ZnS in F-43m, B migration by the interstitial mechanism, zinc-blende, charge -1
functional: DFT-r2SCAN
three-dimensional migration energy: 0.70 eV